Computed values

(-111) surface of monoclinic HfO$_{2}$, bare at first, then loaded with 6.9 HCl per nm², 1.31 nm² supercell by HSE06//r2SCAN+rVV10 (remark: a rebuilt layer, which a real surface needn't reach) → change in vacuum level on surface modification, aligned to the potential in the slab interior 1.51 eV